Task: estimate the rVV10 result for L10 PtPd (-1.5% biaxial strain in the (001) plane).
Answer: volume 15.8 Å³ per atom

Q: What does DFT (LDA) give for Y3ScCu4 intermetallic (space group Im-3m) (-1.5% biaxial strain in the (001) plane)?
A: The volume is 18.1 Å³ per atom.

Q: What does DFT-PBEsol give for Ru4Ge3C (space group R3)?
A: The volume is 13.4 Å³ per atom.

Q: What does PBE+D3(BJ) give for LiPb intermetallic (space group Pmmn)?
A: The density of states within about 0.4 eV of the Fermi level is 0.356 states/eV per atom.